We ran r2SCAN+rVV10 on AcCl (space group P6<sub>3</sub>/mmc) and found that its crystallographic density D<sub>x</sub> is 7.48 g/cm³ and its E<sub>coh</sub> per atom is 4.38 eV per atom.
When Na<sub>3</sub>VS<sub>4</sub> (space group I-43m) is calculated with r2SCAN+rVV10, the crystallographic density D<sub>x</sub> is 2.43 g/cm³, the energy relative to competing phases is 31 meV atom⁻¹ and the E<sub>coh</sub> per atom is 3.79 eV per atom.
We ran r2SCAN meta-GGA on ThIrPt<sub>2</sub> (space group P4/mmm) and found that its crystallographic density D<sub>x</sub> is 18.47 g/cm³, its E<sub>coh</sub> per atom is 7.05 eV per atom and its N(E<sub>F</sub>) is 0.643 per eV per atom.
When CsSbF<sub>6</sub> (space group R-3) is calculated with r2SCAN meta-GGA, the crystallographic density D<sub>x</sub> is 4.24 g/cm³.
We ran r2SCAN meta-GGA on ScTiN<sub>2</sub> (space group R-3m) and found that its crystallographic density D<sub>x</sub> is 4.86 g/cm³, its E<sub>coh</sub> per atom is 6.63 eV per atom and its N(E<sub>F</sub>) is 0.248 per eV per atom.
When ScNb<sub>3</sub>Ru<sub>4</sub> (space group Im-3m) is calculated with r2SCAN meta-GGA, the crystallographic density D<sub>x</sub> is 9.55 g/cm³, the E<sub>coh</sub> per atom is 6.46 eV per atom and the N(E<sub>F</sub>) is 0.92 per eV per atom.
We ran r2SCAN+rVV10 on ZrNbAs (space group I4/mmm) and found that its crystallographic density D<sub>x</sub> is 7.84 g/cm³, its E<sub>coh</sub> per atom is 6.25 eV per atom and its N(E<sub>F</sub>) is 0.486 per eV per atom.
When CsNb<sub>2</sub>HO<sub>5</sub> (space group Pna2<sub>1</sub>) (no spin) is calculated with r2SCAN meta-GGA, the crystallographic density D<sub>x</sub> is 4.64 g/cm³ and the E<sub>coh</sub> per atom is 5.78 eV per atom.